{"compound": "otherwise H-covered Si(110)", "system": "band of the Si-H stretch of SiH bonded to three Si (2 modes per cell) at the reacting site before the step SiH2Cl2(g) → SiH2Cl* + Cl* (at two bonded surface atoms (bare Ge and bare Ge)), 1.3 nm² cell", "method": "r2SCAN+rVV10", "average interatomic distance in the bonds that stretch [Å]": 1.496, "Cartesian harmonic force constant k coupling the two atoms along their bond [eV/Å²]": 15.7}
{"compound": "β-Si3N4(0001) with 6.0 NH2/nm² and 6.0 NH/nm²", "system": "band of the antisymmetric C-H stretch of CH3 bonded to N (the 3rd highest in wavenumber of 3 such; 4 modes per cell) at the reacting site after the step N-H* + HfCp(NMe2)3 → N-Hf(C5H5)(NMe2)2* + HNMe2, 1.5 nm² cell", "method": "PBEsol", "remark": "the product may have lower forms", "average interatomic distance in the bonds that stretch [Å]": 1.113}
{"compound": "surface-hydroxylated α-Al2O3(0001) with bridge-bonded OH at an areal density of 15.3 nm⁻²", "system": "band of the antisymmetric C-H stretch of CH3 bonded to Si (4 modes per cell) at the reacting site after the step O-H* + SiMe2(NMe2)2 → O-SiMe2(NMe2)* + HNMe2, 1.4 nm² cell", "method": "r2SCAN+rVV10", "remark": "the product may have lower forms", "average interatomic distance in the bonds that stretch [Å]": 1.094, "Cartesian harmonic force constant k coupling the two atoms along their bond [eV/Å²]": 30.0}
{"compound": "amorphous SiO2 surface carrying 4.1 × 10¹⁴ OH/cm²", "system": "band of the antisymmetric C-H stretch of CH3 bonded to Si (4 modes per cell) at the reacting site after the step O-H* + SiMe3(NMe2) → O-SiMe2(NMe2)* + CH4, 1.5 nm² cell", "method": "rev-vdW-DF2", "remark": "one small patch, and a learned potential made the glass; the product may have lower forms", "average interatomic distance in the bonds that stretch [Å]": 1.102}
{"compound": "OH-covered monoclinic HfO2(-111) (2.3 terminal OH nm⁻², 2.3 bridging OH nm⁻², 2.3 H2O nm⁻²)", "system": "band of the Hf-O stretch of OH bonded to Hf (3 modes per cell), 1.3 nm² cell", "method": "PBEsol", "average interatomic distance in the bonds that stretch [Å]": 2.103}
{"compound": "zinc-blende ZnS(110) with 1 ML of H2S (one per surface Zn), one-third dissociated into SH and H", "system": "band of the S-H stretch of SH bonded to three Zn (2 modes per cell), 1.2 nm² cell", "method": "rev-vdW-DF2", "average interatomic distance in the bonds that stretch [Å]": 1.365}
{"compound": "H-passivated Ge(100)-2×1 surface made up of H–Ge–Ge–H dimers", "system": "band of the antisymmetric Hf-Cl stretch of Cl bonded to Hf (2 modes per cell) at the reacting site after the step Ge-H* + HfCl4 → Ge-HfCl3* + HCl, 1.3 nm² cell", "method": "PBEsol", "remark": "the product may have lower forms", "average interatomic distance in the bonds that stretch [Å]": 2.298}